Calculated properties

r²SCAN run on CsNb16V9Cr12Si6Bi2 in P-6m2 finished: calculated density = 7.30 g cm⁻³, decomposition energy ΔEd (compound minus competing phases) = 112 meV atom⁻¹, cohesive energy per atom = 4.98 eV atom⁻¹, N(EF) = 0.65 per eV per atom
r²SCAN+rVV10 run on Al3SbTe3 in C222_1 finished: cell volume per atom = 31 A^3/atom
r²SCAN run on MgPd4 in P2_13 finished: calculated density = 9.80 g cm⁻³, decomposition energy ΔEd (compound minus competing phases) = 70 meV atom⁻¹, cohesive energy per atom = 3.94 eV atom⁻¹, N(EF) = 0.88 per eV per atom
r²SCAN run on Ta4PtZn2 in P6/mmm finished: theoretical band gap = 0.0 eV